Simulation summary

- BaAg2SnTe2SSe (P1): DFT-HSE06 (remark: doubtful: it includes the strain energy of another functional's geometry) E_mix (ref. BaAg2SnS3Se and BaAg2SnTe3Se, both P1) 12.86 meV atom⁻¹